DFT results

transition-state theory on optB88-vdW//r2SCAN+rVV10 run on bare Mo(110), reaction Mo(NtBu)2(NMe2)2 → Mo(NtBu)2(NMe2)* + NMe2* (Mo(NtBu)2(NMe2)2 = bis(tert-butylimido)bis(dimethylamido)molybdenum) at a full inhibitor layer of trimethoxy(propyl)silane (bound by Si(nPr)(OMe)3 → SiC5H13O2* + CH2O* + ½ H2; 2.0 per nm²), 1.54 nm² cell, gas at 10 Pa (remark: not checked against measurements; the inhibitors move aside, over an unknown barrier; with estimated vibrations) finished: Arrhenius parameter E_a for the rate constant from the adsorbed state at 250 °C = 2.60 eV, log10[k(250 °C)/s⁻¹] for the adsorbed precursor state reacting = -16.6, log10 of the forward turnover frequency in s⁻¹ at 250 °C, neglecting the reverse reaction = -22.1
transition-state theory on HSE06-D3(BJ)//r2SCAN+rVV10 run on a-TiO2 with a surface OH coverage of 4.1 per nm², reaction O-H* + MoCl5 → O-MoCl4* + HCl at a full inhibitor layer of acetylacetone (enol) (bound by Hacac + OH* → C5H7O2* + H2O; 2.0 per nm²), less one molecule per cell,, 1.46 nm² cell, gas at 10 Pa (remark: not checked against measurements; one patch of a glass that a learned potential made; with estimated vibrations) finished: Arrhenius parameter E_a for the rate constant from the adsorbed state at 400 °C = 0.10 eV, log10[k(400 °C)/s⁻¹] for the adsorbed precursor state reacting = 12.5, log k_b (base 10, backward reaction, s⁻¹) at 400 °C = 11.7, log10 of the probability of reaction per gas-surface collision at 400 °C = 0.0
transition-state theory on optB88-vdW//r2SCAN+rVV10 run on amorphous SiO2 with 4.1 OH per nm², reaction O-H* + HfCl4 → O-HfCl3* + HCl at a full inhibitor layer of butanoic acid (bound by nPrCOOH + OH* → C4H7O2* + H2O; 3.4 per nm²), less one molecule per cell,, 1.45 nm² cell, gas at 10 Pa (remark: not checked against measurements; an unconfirmed saddle; one patch of a glass that a learned potential made; the slab has a lower form; with estimated vibrations) finished: Arrhenius parameter E_a for the rate constant from the adsorbed state at 250 °C = 0.59 eV, log10[k(250 °C)/s⁻¹] for the adsorbed precursor state reacting = 7.4, log k_b (base 10, backward reaction, s⁻¹) at 250 °C = 12.8, log10 of the probability of reaction per gas-surface collision at 250 °C = 0.0
transition-state theory on optB88-vdW//r2SCAN+rVV10 run on clean C54-TiSi2(001) surface, reaction Ru(EtCp)(NC4H4) → C11H12NRu* + H* (by C-H scission; Ru(EtCp)(NC4H4) = (ethylcyclopentadienyl)(pyrrolyl)ruthenium), 1.57 nm² cell, gas at 10 Pa (remark: r2SCAN+rVV10 missed its lab check on sticking probabilities; its electronic state is in doubt; the adsorbed molecule has a nearly broken bond; the slab has a lower form) finished: Arrhenius parameter E_a for the rate constant from the adsorbed state at 250 °C = 0.87 eV, log10[k(250 °C)/s⁻¹] for the adsorbed precursor state reacting = 4.4